Calculated properties

Crystal, Symmetry, System, Functional, Remark, Formation energy [eV]
triclinic ordered In0.5Ga0.5As0.375Sb0.625, "P1, no. 1", "neutral vacant Ga site (site 3 of 4), 32-atom simulation cell, with respect to the elemental phases", WC, doubtful: it includes the strain energy of another functional's geometry, 2.01
monoclinic ordered Sn0.375Ge0.4375Si0.1875, "Pm, no. 6", "neutral Sn antisite on the Ge site (site 2 of 7), 32-atom simulation cell, with respect to the elemental phases", r²SCAN+SOC, doubtful: it includes the strain energy of another functional's geometry, -0.07
cubic La4Ge3, "I-43d, no. 220", "neutral Ge self-interstitial, 28-site supercell, μ_La at the La-rich limit", r²SCAN+SOC, doubtful: it includes the strain energy of another functional's geometry, 3.20
La2Ir3AgGa4, P-4m2, "neutral La-on-Ga antisite (site 2 of 3), 30-atom cell, from the pure elements", optB88-vdW, doubtful: it includes the strain energy of another functional's geometry, 0.88
TiPt4S4Se6, P3m1, "neutral Ti interstitial, 45-atom cell, from the pure elements", SevenNet-0 (machine-learned potential), doubtful: it includes the strain energy of another functional's geometry, -2.71
Sc2CoNiGa10, P4/mmm, "neutral Sc-on-Ga antisite (next to 2 Co, 7 Ga and 2 Sc), 28-atom cell, from the pure elements", PET-OMAD-S (machine-learned potential), -, -0.10
monoclinic VSb2Se4, "C2/m, no. 12", "neutral vacant Sb site (site 1 of 2), 28-atom simulation cell, with respect to the elemental phases", PET-OMat-S (machine-learned potential), doubtful: it includes the strain energy of another functional's geometry, -0.16
Ti3Cu, P4/mmm, "neutral Ti vacancy (next to 4 Cu and 8 Ti), 32-atom cell, Cu-rich", PET-OMAD-S (machine-learned potential), -, 1.81
Fr2ScInCl6, Fm-3m, "neutral Sc interstitial, 30-atom cell, from the pure elements", SCAN+rVV10, doubtful: it includes the strain energy of another functional's geometry, 2.72
Ca2Rh, I4/mcm, "neutral Rh vacancy, 24-atom cell, Ca-rich", N12, doubtful: it includes the strain energy of another functional's geometry, 0.27
orthorhombic VRbSe2, "Fddd, no. 70", "neutral vacant Rb site, 32-atom simulation cell, with respect to the elemental phases", PET-OMat-S (machine-learned potential), -, 1.69
orthorhombic Al2BAs3, "Imm2, no. 44", "neutral vacant B site, 30-atom simulation cell, with respect to the elemental phases", MACE-MPA-0 (machine-learned potential), -, 0.51
hexagonal Cr3Ta4, "P6/mmm, no. 191", "neutral vacant Ta site (14-fold site), 28-site supercell, μ_Cr at the Cr-rich limit", HSE06 hybrid DFT, doubtful: it includes the strain energy of another functional's geometry, 4.36
rhombohedral TaS2H, "R3m, no. 160", "neutral vacant S site (site 2 of 2), 28-atom simulation cell, with respect to the elemental phases", rev-vdW-DF2, -, 2.90
rhombohedral Y8SbTe4Se3, "R-3m, no. 166", "neutral vacant Y site (next to 3 Se and 3 Te), 32-atom simulation cell, with respect to the elemental phases", HSE06 hybrid DFT, doubtful: it includes the strain energy of another functional's geometry, 0.85
In3Al3P2As4, C222, "neutral Al-on-In antisite (next to 2 As and 2 P), 24-atom cell, from the pure elements", DFT (PBEsol), -, -0.50